* zinc-blende gallium(III) arsenide (space group F-43m), boron incorporated on the gallium sublattice paired with a vacant gallium site, charge 0, spin 3/2, about Cs symmetry, nucleus: As with 1 B at 2.13 Å and 2 Ga at 2.49 to 2.50 Å, with the most spin: r2SCAN on HSE06 geometries (remark: the ground state is unsure; the isotropic part lacks core polarization; in a test radical the isotropic part was over 25% off the all-electron value) A_iso(⁷⁵As) 77.5 MHz, b(⁷⁵As) (anisotropic hf term, A∥ = a + 2b) 58.4 MHz